a-InGaZnO₄ cooled at a rate of 3 × 10¹² K/s, O atom (bonded to 1 In and 2 Ga at 1.88 to 2.08 Å), quenched, defect-free, sample ID 8 by LAK on r2SCAN geometries (remark: such values missed their lab check; a learned potential made the glass) → ¹⁷O C_Q 5.17 MHz